We ran HISS on PtPdV₆Si₂Ge₂ (#6) (remark: doubtful: it includes the strain energy of another functional's geometry) and found that its PtPdV₆Si₄–PtPdV₆Ge₄ mixing energy (Pm endmembers as reference) is 3.508 meV per atom.
When the (100) surface of GaAlN2 (Pca21) (8.2 Å film) is calculated with DFT (LDA), the ionization potential (IP) is 5.92 eV.
When Ba₂Au₂Sn(100) surface (#71) (9.5 Å film) is calculated with DFT-r2SCAN, the surface formation energy is 0.58 J/m2.
When Y₂PdGa(110) surface (#123) (12.4 Å film) is calculated with HISS, the computed energy gap is 0.00 eV.